Simulation summary

| Formula | Space group | Theory | Remark | ΔE_f [eV atom⁻¹] |
|---|---|---|---|---|
| Sc2Al3SiGe | Cm | SevenNet-0 (machine-learned potential) | - | -0.50 |
| HgCdSSe | P3m1, no. 156 | PBEsol+D3(BJ) | doubtful: it includes the strain energy of another functional's geometry | -0.37 |
| In4HgSe3 | Pmn21 | r2SCAN+D4 | doubtful: it includes the strain energy of another functional's geometry | -0.39 |
| Sn₂Ir₃Ti₂ | R3m, no. 160 | DFT (r2SCAN) | - | -0.66 |